formula; symmetry; functional; conduction-band effective mass [mₑ]
MgZn4O5; I-4; PBEsol; 0.19